Simulation summary

GaMgPd(10-10) surface (P-62m, #189), 21.3 Å slab
functional: HSE
density of states N(E) averaged over approximately EF ± 0.2 eV: 0.280 states/eV per atom

cesium tin fluoride(010) surface (Pnma, #62), 4.5 Å slab
functional: r²SCAN
remark: doubtful: it includes the strain energy of another functional's geometry
specific surface energy: 0.1 J/m2

AgNa2P (Cmcm, #63), H_i^0, 32-site supercell, all Δμ = 0 relative to the elemental phases
functional: r²SCAN
formation energy E_f: 0.9 eV

Co2F6Pb (P-31m, #162), Co_i^0, 27-site supercell, all Δμ = 0 relative to the elemental phases
functional: BLYP
remark: doubtful: it includes the strain energy of another functional's geometry
formation energy E_f: 2.5 eV

B2Mo3 (P4/mbm, #127), Y_Mo (12-fold site), 16.7% Y-doped
functional: GGA-PBEsol
density of states N(E) averaged over approximately EF ± 0.4 eV: 0.506 states/eV per atom

zirconium monosulfide (I41md, #109)
functional: HSE
reflectance R at λ = 589 nm: 51.27 %
optical constant n at 589 nm: 3.511
extinction coefficient at 589 nm: 2.911
optical constant n at 193 nm: 2.254
extinction coefficient at 193 nm: 1.907

AuV8 (I4/mmm, #139)
functional: MACE-MPA-0 (machine-learned potential)
lowest optical phonon frequency at Γ (imaginary shown as negative): 92.56 cm^-1

BiC3Ti4 (R-3m, #166), V_Bi^0, 32 atoms per supercell
functional: N12
remark: doubtful: the average over energy may be far from the value at the Fermi level itself, and can even change the other way
density of states N(E) averaged over approximately EF ± 0.4 eV: 0.577 states/eV per atom

CuTe2Ti6, (10-10)-oriented film, ~12 Å thick, indexed on the ordered crystal's axes
functional: r²SCAN
remark: doubtful: the cells may be in different spin or electronic states, so their differences needn't come from the stated change
density of states N(E) averaged over approximately EF ± 0.2 eV: 1.334 states/eV per atom

AlPRu2 (Cmcm, #63)
functional: HSE
density of states N(E) averaged over approximately EF ± 0.2 eV: 0.195 states/eV per atom

La3Sb (Pm-3m)
functional: r²SCAN
density of states N(E) averaged over approximately EF ± 0.2 eV: 1.173 states/eV per atom
average Fermi velocity: 4.122 10⁵ m/s

SrAu2ZnSn (I-4m2)
functional: PET-OMAD-S (machine-learned potential)
volume: 23 Å³/atom